| Formula | Symmetry | Case | Theory | max. atomic spin moment ms [Bohr magnetons] |
|---|---|---|---|---|
| CaTiF5 | C2/m | on the lattice of CaCrF5 | HSE | 0.898 |